formula & symmetry & functional & r2SCAN electronic dielectric constant \\
\hline
ordered CdTe$_{0.8}$Se$_{0.2}$ & Imm2, orthorhombic & r2SCAN & 7.36 \\
Mg$_{2}$InSbN$_{4}$ & Pmn2$_{1}$, orthorhombic & r2SCAN & 5.46 \\
Ba3La4O9 & Cc & r2SCAN & 4.35 \\
Cd$_{2}$ZnS$_{3}$ & Imm2, orthorhombic & r2SCAN & 5.50 \\